DFT results

According to DFT (r2SCAN), rubidium yttrium scandium selenide (Rb₂YScSe₄) [P2/m] has a ΔE_f of -1.94 eV per atom. At the DD-r2SCANH level, MgZn3Se3Te [Amm2] (-1.5% biaxial strain in the (001) plane) shows a calculated direct gap E_g,dir of 2.617 eV. According to HISS, palladium silver silicide (Pd₅AgSi) [P4/mmm] has a DOS near E_F (about ±0.2 eV) of 0.245 states/eV per atom. At the r2SCAN+D3(BJ) level, sodium lithium zinc iodide (NaLiZn₂I₆) [Cm] shows a ΔE_f of -1.17 eV per atom. According to r2SCAN+rVV10, AlIn₂P₂Sb [P3̄m1] (remark: doubtful: it includes the strain energy of another functional's geometry) has a ΔE_f of -0.14 eV per atom. According to DFT (r2SCAN), BaSn2O3 [C2/c] (+1.5% shear strain between [001] and [010]) (remark: without LO-TO splitting) has a highest optical phonon frequency at Γ of 636 cm-1. At the B3LYP level, indium gallium aluminum arsenide (InGa₄AlAs₆) [P3m1] shows a calculated direct gap E_g,dir of 1.293 eV. At the mBJ level, potassium scandium sulfide (KScS₂) [P3̄m1] shows an effective mass of electrons of 1.02 m0. According to DFT (PBEsol), ordered TiSi₀.₅Ge₀.₅ [Amm2] (remark: without LO-TO splitting) has a highest optical phonon frequency at Γ of 398 cm-1. At the DFT (PBEsol) level, ordered CaS₀.₂Se₀.₈ [Immm] shows a bulk elastic modulus of 54 GPa. At the GAM level, Cl₂IRb [P6₃/mmc] shows an effective mass of electrons of 0.88 m0. According to DFT (LDA), zinc-blende CdSe [F-43m] (-3% biaxial strain in the (110) plane, other dimensions held) has a calculated band gap E_g of 0.33 eV. When unstrained CdSe (sphalerite, F-43m) is measured, the band gap is 1.7 eV (300 K, direct). According to DFT (r2SCAN), Cs2Li4Br5Cl [I-42m] has a lowest q = 0 optical phonon frequency ν_opt (minus sign if imaginary) of 47.27 cm-1, a ⟨ε_∞⟩ of 2.738, an isotropically averaged refractive index n(λ → ∞) of 1.655 and a birefringence (n_e − n_o) of -0.003. According to vdW-DF3-opt2, barium gold oxide (Ba₂AuO₄) [I4/mmm] has a calculated band gap E_g of 0.00 eV. According to DFT (r2SCAN), Ga₃PSb₂ [I4̄m2] (under an applied pressure of 1.5 GPa) has an average volume per atom of 25.2 Å³/atom. At the PBE0-1/3 level, ordered Cd₀.₇₅Zn₀.₂₅Te [Amm2] (under uniaxial strain of +3% in the [100] direction) shows a calculated direct gap E_g,dir of 2.684 eV, an elastic strain energy of 4.199 meV/atom and a uniaxial stress σ (positive in tension) of 1.337 GPa. At the DFT (PBEsol) level, the Mg-Pd-Ag compound Mg₂PdAg [P4/mmm] shows a ΔE_f of -0.47 eV per atom. At the rVV10 level, Se₂Te₂TiZr [P3m1] (under uniaxial strain of +1% in the [112̄0] direction) shows a DOS near E_F (about ±0.2 eV) of 0.366 states/eV per atom, an elastic strain energy of 0.544 meV/atom and a uniaxial stress σ (positive in tension) of 0.662 GPa. According to DFT (r2SCAN), Bi₂ClInS₄ [C2/m] has a static ε_r of 35.8. At the AM05+U level, cadmium zinc sulfide (CdZn₂S₃) [I4̄m2] ((001)-plane biaxial strain: +1.5%) shows an effective mass of electrons of 0.17 m0. According to r2SCAN+SOC, TaNb2Mo3 [P4/mmm] has an average volume per atom of 16.7 Å³/atom. According to HISS, In₂N₄SiZn [Pm] has an average volume per atom of 12.9 Å³/atom. At the MACE-MPA-0 (machine-learned potential) level, CdO₆PbTe [P312] shows a bulk elastic modulus of 101 GPa. At the DFT (LDA) level, enargite-type Cu₃PS₄ ((010)-plane biaxial strain: -1%) shows an elastic strain energy of 1.703 meV/atom and a mean in-plane normal stress in the tension-positive convention of -1.670 GPa.